* TiInO₃ (space group R3c): SevenNet-0 (machine-learned potential) bulk modulus 127 GPa
* ordered Hf₀.₆₂₅Zr₀.₃₇₅Si (space group C2): PET-OMat-S (machine-learned potential) bulk modulus 145 GPa
* GaP (gallium monophosphide): PBE bulk modulus 78 GPa [experimental value: bulk modulus 88.7 GPa (zincblende)]
* HfGeSi₂N₄O₂ (space group P1): MACE-MPA-0 (machine-learned potential) bulk modulus 91 GPa
* Rb2CaHfSe4 (space group C2/m): PBEsol bulk modulus 39 GPa
* Sn₄S₆TeSe (space group R3m): r2SCAN bulk modulus 42 GPa
* Sn₂PbGeSi₈ (space group Cm): GFN1-xTB (tight binding) bulk modulus 69 GPa
* ordered CdSe₀.₂₅S₀.₇₅ (space group P4̄3m): PBEsol bulk modulus 59 GPa